Simulation summary

Formula; Space group; System; Method; Remark; Result
diamond cubic Si; Fd-3m, No. 227; Sb_Si-As_Si complex, total spin moment of 1 μB in the +1 charge state and 0 μB in the 0 charge state; DD-r²SCAN; "it has rearranged away from the named sites; the pair isn't bound at some charges; one vibration describes it poorly; from an extrapolated curve; such values missed their lab check"; Huang–Rhys S of the final charge state 0 after a vertical transition at the geometry of charge state +1 20
4H-SiC; P63mc; B on C's site next to interstitial H, on the quasi-cubic site of C, net spin 1 μB at charge -1 and 0 μB at charge -2; hybrid DFT (HSE06); "one charge is never the lowest (negative U); the pair isn't bound at some charges; one vibration describes it poorly; such values missed their lab check"; "Huang–Rhys S of the final charge state -1 after a vertical transition at the geometry of charge state -2 9.9; effective phonon frequency ħΩ for charge state -1 in the -1/-2 configuration coordinate diagram 97 meV; effective phonon frequency ħΩ for charge state -2 in the -1/-2 configuration coordinate diagram 103 meV; photoluminescence linewidth at 0 K for recombination of a valence-band hole with the defect in charge state -2 0.46 eV"
beta-Ga2O3; C2/m, No. 12; P_O defect, on the O site with 4 Ga neighbours at a mean 2.01 Å, and after taking an electron on the O site with 3 Ga neighbours at a mean 1.87 Å, net spin 0 μB at charge +7 and 1 μB at charge +6; DFT (r2SCAN); "it has rearranged away from the named sites; the same atoms are lower as another defect; one charge is never the lowest (negative U); an unsure charge correction; one vibration describes it poorly; from an extrapolated curve; such values missed their lab check"; Huang–Rhys S of the final charge state +6 after a vertical transition at the geometry of charge state +7 84
α-quartz SiO2; -; H_i-S_O complex, total spin moment of 0 μB in the +1 charge state and 1 μB in the 0 charge state, with a metastable structure in the 0 charge state; DFT (r2SCAN); "one charge is never the lowest (negative U); one vibration describes it poorly; from an extrapolated curve; such values missed their lab check"; Huang–Rhys S of the final charge state 0 after a vertical transition at the geometry of charge state +1 39
α-Al2O3; R-3c, No. 167; H_i-Mg_Al complex, total spin moment of 0 μB in the 0 charge state and 1 μB in the -1 charge state, with a metastable structure in the 0 charge state; HISS; "one charge is never the lowest (negative U); one vibration describes it poorly; from an extrapolated curve; such values missed their lab check"; Huang–Rhys S of the final charge state -1 after a vertical transition at the geometry of charge state 0 63
HfZrO4; Pc, No. 7; S_O defect, O site, 2 Hf + 1 Zr neighbours at a mean 2.11 Å, net moment 0 μB at charge +2 and 1 μB at charge +1, metastable form at charge +1; DFT (r2SCAN); "one charge is never the lowest (negative U); one vibration describes it poorly; such values missed their lab check"; "Huang–Rhys S of the final charge state +2 after a vertical transition at the geometry of charge state +1 33; effective phonon frequency ħΩ for charge state +2 in the +2/+1 configuration coordinate diagram 54 meV; Huang–Rhys S of the final charge state +1 after a vertical transition at the geometry of charge state +2 99; effective phonon frequency ħΩ for charge state +1 in the +2/+1 configuration coordinate diagram 26 meV"
wurtzite GaN; -; F_i-P_N complex, total spin moment of 0 μB in the +1 charge state and 1 μB in the 0 charge state; DD-r²SCAN; "one charge is never the lowest (negative U); one vibration describes it poorly; such values missed their lab check"; "Huang–Rhys S of the final charge state +1 after a vertical transition at the geometry of charge state 0 66; effective phonon frequency ħΩ for charge state +1 in the +1/0 configuration coordinate diagram 23 meV; Huang–Rhys S of the final charge state 0 after a vertical transition at the geometry of charge state +1 66; effective phonon frequency ħΩ for charge state 0 in the +1/0 configuration coordinate diagram 31 meV"
tetragonal SrTiO3; -; Cd_Ti defect, total spin moment of 0 μB in the 0 charge state and 1 μB in the -1 charge state; DFT (r2SCAN); "one charge is never the lowest (negative U); one vibration describes it poorly; depends on the cell's size; may include a distortion of the host itself; from an extrapolated curve; such values missed their lab check"; "Huang–Rhys S of the final charge state 0 after a vertical transition at the geometry of charge state -1 63; Huang–Rhys S of the final charge state -1 after a vertical transition at the geometry of charge state 0 150"
zincblende ZnSe; F-43m, No. 216; V_Se defect, total spin moment of 0 μB in the +2 charge state and 1 μB in the +1 charge state; HISS; "one charge is never the lowest (negative U); one vibration describes it poorly; such values missed their lab check"; "Huang–Rhys S of the final charge state +2 after a vertical transition at the geometry of charge state +1 90; effective phonon frequency ħΩ for charge state +2 in the +2/+1 configuration coordinate diagram 11 meV; effective phonon frequency ħΩ for charge state +1 in the +2/+1 configuration coordinate diagram 11 meV; photoluminescence linewidth at 0 K for recombination of a valence-band hole with the defect in charge state +1 0.29 eV"
wurtzite AlN; -; Al_N defect, total spin moment of 0 μB in the +4 charge state and 1 μB in the +3 charge state; HISS; "the same atoms are lower as another defect; one charge is never the lowest (negative U); an unsure charge correction; one vibration describes it poorly; such values missed their lab check"; "Huang–Rhys S of the final charge state +4 after a vertical transition at the geometry of charge state +3 44; effective phonon frequency ħΩ for charge state +4 in the +4/+3 configuration coordinate diagram 33 meV; Huang–Rhys S of the final charge state +3 after a vertical transition at the geometry of charge state +4 45; effective phonon frequency ħΩ for charge state +3 in the +4/+3 configuration coordinate diagram 24 meV; spectral width of the emission at T = 0 K (e⁻ capture, initial q = +4) 0.43 eV; photoluminescence linewidth at 0 K for recombination of a valence-band hole with the defect in charge state +3 0.45 eV"
polar orthorhombic HfO2; Pca2_1, No. 29; N_O defect, 3-coordinate O site, mean O–Hf bond length 2.10 Å, spin-only moments 0 μB (charge +3) and 1 μB (charge +2); DFT (r2SCAN); "it has rearranged away from the named sites; one vibration describes it poorly; from an extrapolated curve; such values missed their lab check"; Huang–Rhys S of the final charge state +3 after a vertical transition at the geometry of charge state +2 26
zincblende GaAs; -; As_i defect, total spin moment of 0 μB in the +1 charge state and 1 μB in the 0 charge state, with a metastable structure in the 0 charge state; DFT (r2SCAN); "one vibration describes it poorly; such values missed their lab check"; "Huang–Rhys S of the final charge state +1 after a vertical transition at the geometry of charge state 0 56; effective phonon frequency ħΩ for charge state +1 in the +1/0 configuration coordinate diagram 12 meV; effective phonon frequency ħΩ for charge state 0 in the +1/0 configuration coordinate diagram 13 meV; photoluminescence linewidth at 0 K for recombination of a valence-band hole with the defect in charge state 0 0.07 eV"
h-BN; -; N_B defect, total spin moment of 0 μB in the 0 charge state and 1 μB in the -1 charge state; hybrid DFT (HSE06); "a lower electronic state was found; the same atoms are lower as another defect; one vibration describes it poorly; from an extrapolated curve; such values missed their lab check"; Huang–Rhys S of the final charge state -1 after a vertical transition at the geometry of charge state 0 56
monoclinic ZrO2; P21/c; Be on Zr's site, net spin 0 μB at charge 0 and 1 μB at charge -1, in a metastable form at charge -1; HISS; "it has rearranged away from the named sites; the same atoms are lower as another defect; a lower electronic state was found; one charge is never the lowest (negative U); one vibration describes it poorly; such values missed their lab check"; "Huang–Rhys S of the final charge state 0 after a vertical transition at the geometry of charge state -1 35; effective phonon frequency ħΩ for charge state 0 in the 0/-1 configuration coordinate diagram 111 meV; effective phonon frequency ħΩ for charge state -1 in the 0/-1 configuration coordinate diagram 44 meV"
rutile SnO2; P4_2/mnm, No. 136; N_O defect, total spin moment of 1 μB in the +4 charge state and 2 μB in the +3 charge state, with a metastable structure in the +4 charge state; DD-r²SCAN; "it has rearranged away from the named sites; the same atoms are lower as another defect; one charge is never the lowest (negative U); an unsure charge correction; one vibration describes it poorly; from an extrapolated curve; such values missed their lab check"; "Huang–Rhys S of the final charge state +4 after a vertical transition at the geometry of charge state +3 35; Huang–Rhys S of the final charge state +3 after a vertical transition at the geometry of charge state +4 140"
diamond-cubic Ge; -; P_Ge-C_Ge complex, total spin moment of 0 μB in the +1 charge state and 1 μB in the 0 charge state; DFT (r2SCAN); "a lower electronic state was found; the pair isn't bound at some charges; one vibration describes it poorly; such values missed their lab check"; "Huang–Rhys S of the final charge state +1 after a vertical transition at the geometry of charge state 0 17; effective phonon frequency ħΩ for charge state +1 in the +1/0 configuration coordinate diagram 32 meV; effective phonon frequency ħΩ for charge state 0 in the +1/0 configuration coordinate diagram 14 meV"
zincblende CdTe; -; H_i defect, total spin moment of 1 μB in the 0 charge state and 0 μB in the -1 charge state; hybrid DFT (HSE06); "one charge is never the lowest (negative U); one vibration describes it poorly; from an extrapolated curve; such values missed their lab check"; Huang–Rhys S of the final charge state -1 after a vertical transition at the geometry of charge state 0 100
wurtzite ZnO; P63mc; C on O's site, net spin 0 μB at charge +6 and 1 μB at charge +5, in a metastable form at charge +6; HISS; "one charge is never the lowest (negative U); an unsure charge correction; one vibration describes it poorly; such values missed their lab check"; "Huang–Rhys S of the final charge state +6 after a vertical transition at the geometry of charge state +5 86; effective phonon frequency ħΩ for charge state +6 in the +6/+5 configuration coordinate diagram 18 meV; effective phonon frequency ħΩ for charge state +5 in the +6/+5 configuration coordinate diagram 17 meV"